[r2SCAN] InGaZnO4 in a low-density amorphous state at 5.53 g/cm³, O atom (neighbours In at 2.04 Å (which has 5 O), In at 2.10 Å (5 O), In at 2.15 Å (6 O); 3.01 Å from the defect) at an O vacancy holding one H (charge 0; as H on metal; the missing O was bonded to 1 In and 2 Zn; nearest metals Zn at 1.3 Å, Zn at 2.1 Å, In at 2.1 Å, Ga at 3.1 Å and Zn at 3.7 Å) (remark: a learned potential made the glass; it may ionize in a larger cell; this form is never the stable one in HSE06): net s spin on the atom (in its PAW sphere) = 0.006 electrons, net p spin on the atom (in its PAW sphere) = 0.069 electrons
[HSE06 on r²SCAN geometries] amorphous InGaZnO_x (In/Ga/Zn molar ratio 1/3/6), Zn atom (neighbours O at 1.85, 1.86 and 1.98 Å; nearest metal Zn at 2.73 Å; 2.29 Å from the defect) at an O vacancy (charge +1; the missing O was bonded to 1 Ga and 2 Zn; nearest metals Zn at 1.7 Å, Ga at 1.7 Å, Zn at 2.3 Å, Zn at 2.6 Å and Ga at 3.3 Å) (remark: a learned potential made the glass; this form is never the stable one in HSE06): net s spin on the atom (in its PAW sphere) = -0.001 electrons, net p spin on the atom (in its PAW sphere) = 0.000 electrons, net d spin on the atom (in its PAW sphere) = 0.004 electrons
[r2SCAN] Ga2O3 in the amorphous state, Ga atom (neighbours O at 1.85, 1.90 and 1.93 Å; H at 1.76 Å; nearest metal Ga at 2.89 Å; 1.75 Å from the defect) at an O vacancy holding one H (charge 0; as H on metal; the missing O was bonded to 3 Ga; nearest metals Ga at 1.7 Å, Ga at 1.8 Å, Ga at 2.1 Å, Ga at 3.4 Å and Ga at 3.4 Å) (remark: a learned potential made the glass; this form is never the stable one in HSE06): net s spin on the atom (in its PAW sphere) = 0.025 electrons, net p spin on the atom (in its PAW sphere) = 0.027 electrons, net d spin on the atom (in its PAW sphere) = 0.012 electrons
[LAK on r²SCAN geometries] amorphous InGaZnO_x (In/Ga/Zn molar ratio 1/1/2), Zn atom (neighbours O at 1.94, 1.97, 2.00, 2.23 and 2.45 Å; nearest metal Zn at 2.82 Å; 5.32 Å from the defect) at an O vacancy holding one H (charge 0; as H on metal; the missing O was bonded to 1 In, 1 Ga and 2 Zn; nearest metals Ga at 1.8 Å, Zn at 2.3 Å, In at 2.5 Å, Zn at 2.5 Å and Ga at 3.4 Å) (remark: a learned potential made the glass; this form is never the stable one in HSE06): net s spin on the atom (in its PAW sphere) = 0.002 electrons, net p spin on the atom (in its PAW sphere) = 0.003 electrons, net d spin on the atom (in its PAW sphere) = 0.003 electrons
[r2SCAN] amorphous InGaZnO_x (In/Ga/Zn molar ratio 2/3/1), O atom (neighbours Zn at 1.98 Å (which has 4 O), In at 2.01 Å (3 O), In at 2.11 Å (5 O); 3.01 Å from the defect) at an O vacancy (charge +1; the missing O was bonded to 3 In; nearest metals In at 1.7 Å, In at 2.2 Å, In at 2.3 Å, Ga at 3.1 Å and Zn at 3.4 Å) (remark: a learned potential made the glass; this form is never the stable one in HSE06): net s spin on the atom (in its PAW sphere) = 0.005 electrons, net p spin on the atom (in its PAW sphere) = 0.041 electrons